First-principles data

When an In atom (neighbours O at 2.11, 2.14, 2.16, 2.24, 2.34 and 2.36 Å; nearest metal Ga at 3.14 Å; 3.28 Å from the defect) at interstitial H (charge +1; as a hydroxyl; nearest metals Ga at 2.3 Å, Ga at 2.5 Å, In at 2.8 Å, Ga at 2.8 Å and In at 3.3 Å) in a-InGaO (In:Ga = 1:5) is calculated with LAK on r²SCAN geometries (remark: such values missed their lab check, which had only other elements; a learned potential made the glass; includes a lasting rearrangement of the glass), the C_Q (e²qQ/h) of ¹¹⁵In is 246 MHz and the asymmetry parameter η of the electric field gradient tensor is 0.77.
We ran HSE06 on r²SCAN geometries on amorphous In-Zn oxide (In:Zn = 2:1) (defect-free) (remark: such values missed their lab check; a learned potential made the glass) and found that its ¹⁷O C_Q magnitude averaged over sites and over 8 quenched models is 2.91 MHz, its average absolute oxygen-17 quadrupole coupling constant C_Q (smallest of 8 quenched samples) is 2.78 MHz, its mean absolute ¹⁷O quadrupolar coupling constant C_Q (maximum of 8 quenched samples) is 3.11 MHz, its 1σ sample-to-sample spread in the mean absolute ¹⁷O quadrupolar coupling constant C_Q across 8 quenched samples is 0.11 MHz, its mean magnitude of the ⁶⁷Zn nuclear quadrupole coupling constant C_Q, averaged over 8 quenched samples is 21.3 MHz and its mean size of the quadrupole coupling C_Q of ⁶⁷Zn, lowest of 8 quenched samples is 20.1 MHz.